MgTa$_{2}$N$_{4}$ [Cm, no. 8] / r2SCAN / calculated minimum direct band gap: 1.39 eV
MgGeP$_{2}$ [Pna2$_{1}$, no. 33], light: 450, lifetime: 1, gap: HSE06, bands: semilocal / a photovoltaic cell's simulation (drift-diffusion, with HSE06's gap and AMSET on r²SCAN's bands) / η$_{PV}$ (450 nm laser illumination): 46.8 % / open-circuit voltage under 450 nm laser illumination: 1.55 V / short-circuit current per unit incident power under 450 nm laser illumination: 356 mA/W / J–V curve fill factor at a laser wavelength of 450 nm: 85 %
AlRuVO5 [P21/c] / r2SCAN / magnetization M: 0.00 μB/atom
VCrSn [P4/nmm, no. 129] / r2SCAN / magnetization M: 0.00 μB/atom
Ca$_{2}$TiGeO$_{6}$ [P2$_{1}$/c, no. 14] / r2SCAN / magnetization M: 0.00 μB/atom
CuGa$_{2}$PS$_{2}$ [I$\bar{4}$m2, no. 119] / r²SCAN+rVV10 / shear modulus: 43 GPa / E: 112 GPa
Mg$_{2}$Pd$_{6}$Pt (201) [P4$_{2}$/mnm, no. 136] / r2SCAN / E$_{surf}$: 1.54 J/m²
CuTi$_{2}$Te$_{4}$ [Fd$\bar{3}$m, no. 227] / r2SCAN / volumetric mass density: 6.06 g/cm3 / signed distance to the hull of all other phases (positive above): 34 meV per atom / atomisation energy per atom: 3.87 eV atom⁻¹ / electronic DOS g(E$_{F}$): 0.52 per eV per atom
La$_{4}$Mn$_{3}$CuSi$_{4}$B$_{12}$ [C222, no. 21] / r2SCAN / shear modulus: 101 GPa / E: 239 GPa
Ba$_{3}$Ti$_{2}$O$_{7}$ [Fmm2, no. 42] / r2SCAN / magnetization M: 0.00 μB/atom
Li$_{5}$Fe$_{4}$Co$_{2}$As$_{6}$ [Cmm2, no. 35] / r2SCAN / shear modulus: 33 GPa / E: 78 GPa
NbCr4Al7 [P4/mmm] / r2SCAN / volumetric mass density: 4.53 g/cm3 / signed distance to the hull of all other phases (positive above): 100 meV per atom / atomisation energy per atom: 4.01 eV atom⁻¹ / electronic DOS g(E$_{F}$): 0.29 per eV per atom